DFT results

AlPd₁₁Sn₄ in Ama2 (pair in the far arrangement) was studied in DFT (r2SCAN) (remark: doubtful), where its defect pairing energy (negative when pairing is favourable) equals 0.441 eV.

Mg₃RhAg₂ in P3̄m1 was studied in MACE-MPA-0 (machine-learned potential), where its elastic tensor component C44 equals 25.90 GPa, its Poisson's ratio (Voigt–Reuss–Hill average) equals 0.319, its longitudinal sound speed in the polycrystalline material equals 4.241 km s⁻¹, its polycrystalline transverse sound velocity equals 2.185 km s⁻¹ and its Debye temperature ΘD from the average sound velocity equals 282.2 K.